Q: What does r2SCAN give for ScTi₂N₃ (P-3m1)?
A: The D_calc is 5.05 g/cc, the E_compound − E_competing phases is 0 meV per atom, the cohesion energy is 6.65 eV/atom and the electronic density of states at the Fermi level N(E_F) is 0.33 per eV per atom.

Task: estimate the r2SCAN result for Zr₈O₃N (C2/m).
Answer: D_calc 6.77 g/cc, E_compound − E_competing phases 56 meV per atom, cohesion energy 6.68 eV/atom and electronic density of states at the Fermi level N(E_F) 0.27 per eV per atom

Task: estimate the PBEsol result for ScRu₃Al₂ (Cmmm).
Answer: D_calc 7.89 g/cc, E_compound − E_competing phases 6 meV per atom and electronic density of states at the Fermi level N(E_F) 0.99 per eV per atom

Task: estimate the r2SCAN result for FeAs4 (C2221).
Answer: D_calc 6.74 g/cc, E_compound − E_competing phases 30 meV per atom and cohesion energy 3.28 eV/atom

Task: estimate the r2SCAN result for Ga₃S₄ (Fd-3m).
Answer: D_calc 4.19 g/cc, E_compound − E_competing phases 189 meV per atom, cohesion energy 3.52 eV/atom and electronic density of states at the Fermi level N(E_F) 0.24 per eV per atom

Task: estimate the rev-vdW-DF2 result for Ba₃InN (C2/m).
Answer: D_calc 5.15 g/cc, E_compound − E_competing phases -5 meV per atom and electronic density of states at the Fermi level N(E_F) 0.83 per eV per atom

Task: estimate the r²SCAN+rVV10 result for La3MgO (Pm-3m).
Answer: D_calc 5.70 g/cc, E_compound − E_competing phases -32 meV per atom, cohesion energy 4.79 eV/atom and electronic density of states at the Fermi level N(E_F) 0.70 per eV per atom

Q: What does r2SCAN give for Y₂RuGe₂ (C2/m)?
A: The D_calc is 6.83 g/cc, the E_compound − E_competing phases is 1 meV per atom, the cohesion energy is 5.34 eV/atom and the electronic density of states at the Fermi level N(E_F) is 0.50 per eV per atom.

Q: What does r²SCAN+rVV10 give for Ba₃OTe (Pm-3m)?
A: The D_calc is 6.07 g/cc, the E_compound − E_competing phases is 205 meV per atom, the cohesion energy is 4.22 eV/atom and the electronic density of states at the Fermi level N(E_F) is 0.69 per eV per atom.

Q: What does r2SCAN give for CaZrAs2 (I41/amd)?
A: The D_calc is 5.12 g/cc, the E_compound − E_competing phases is 71 meV per atom, the cohesion energy is 4.71 eV/atom and the electronic density of states at the Fermi level N(E_F) is 0.10 per eV per atom.

Task: estimate the r²SCAN+rVV10 result for Hf2N2S (Immm).
Answer: D_calc 8.43 g/cc, E_compound − E_competing phases 68 meV per atom and cohesion energy 7.19 eV/atom

Task: estimate the r2SCAN result for Y₃Sb₂Te (P-3m1).
Answer: D_calc 5.93 g/cc, E_compound − E_competing phases 8 meV per atom, cohesion energy 4.77 eV/atom and electronic density of states at the Fermi level N(E_F) 0.29 per eV per atom

Task: estimate the r²SCAN+U result for double perovskite Gd₂ZnTiO₆.
Answer: D_calc 7.46 g/cc and E_compound − E_competing phases 15 meV per atom

Q: What does r2SCAN give for Co₇Ni₂ (P-31m)?
A: The D_calc is 9.17 g/cc, the E_compound − E_competing phases is 31 meV per atom, the cohesion energy is 4.67 eV/atom and the electronic density of states at the Fermi level N(E_F) is 0.88 per eV per atom.

In the lab, Ba3AlAs3 (Cmce) shows a density of 4.87 g/cm³ (orthorhombic, 200 K, from X-ray cell).
Task: estimate the r2SCAN result for Ba₃AlAs₃ (Cmce).
Answer: D_calc 4.78 g/cc, E_compound − E_competing phases -46 meV per atom and cohesion energy 3.90 eV/atom

Task: estimate the r2SCAN result for Sc3Zr5N8 (R-3m).
Answer: D_calc 6.19 g/cc, E_compound − E_competing phases 7 meV per atom, cohesion energy 6.99 eV/atom and electronic density of states at the Fermi level N(E_F) 0.24 per eV per atom